{"compound": "CdMgS₂", "space_group": "R3m, #160", "system": "under biaxial strain of +1.5% in the (10-10) plane", "method": "GGA-PBEsol", "strain energy per atom [meV atom⁻¹]": 2.430, "average in-plane stress (tensile positive) [GPa]": 1.192}
{"compound": "β-Mg3As2", "space_group": "P-3m1", "method": "DFT-LDA", "frequency of the lowest Γ-point optical mode (negative values denote imaginary frequencies) [1/cm]": 111.5}
{"compound": "CSi", "space_group": "R-3m, #166", "method": "PBE0@PBE", "theoretical Eg (direct) [eV]": 3.296, "measured": "CSi (cubic, F-43m): smallest direct gap 6.0 eV (300 K)"}
{"compound": "Fe₄Ni₅Pt", "space_group": "P2/m, #10", "system": "under biaxial strain of -4.5% in the (100) plane", "method": "SevenNet-0 (machine-learned potential)", "strain energy per atom [meV atom⁻¹]": 46.87, "average in-plane stress (tensile positive) [GPa]": -14.29}
{"compound": "BiO₃Ru", "space_group": "R3c, #161", "system": "under biaxial strain of -1.2% in the (0001) plane", "method": "vdW-DF-cx", "mean density of states in a window of roughly ±0.2 eV centred on EF [states/eV per atom]": 0.700}
{"compound": "CsCl-type ClNa", "method": "DFT-LDA", "formation energy [eV/atom]": -1.89, "measured": "ClNa (Fm-3m): formation enthalpy -411 kJ/mol (298 K, bomb calorimetry)"}
{"compound": "Al₂As₄Ga₃P", "space_group": "R3m, #160", "method": "PET-OMat-S (machine-learned potential)", "Hill-averaged shear modulus GH [GPa]": 40.57, "VRH-averaged elastic modulus E [GPa]": 100.8, "elastic constant C11 [GPa]": 126.5, "elastic constant C12 [GPa]": 38.69, "elastic constant C13 [GPa]": 30.63, "elastic constant C33 [GPa]": 134.6}
{"compound": "SiV", "space_group": "F-43m, #216", "method": "r2SCAN meta-GGA", "net spin moment [Bohr magnetons per atom]": 0.50}